First-principles data

At the DFT-LDA level, Ti4Pd4Au3 (I4/mmm) shows a calculated E_gap of 0.00 eV.
According to mBEEF, NbPdSi(10-10) (P-62m) (film thickness 9.2 Å) has a calculated E_gap of 0.00 eV.
At the vdW-DF3-opt2 level, La4AgAl (P4/mmm) shows a calculated E_gap of 0.00 eV.
According to HSE06 hybrid DFT, SrCa3Ir2Au2In8 (Cm) has a calculated E_gap of 0.00 eV.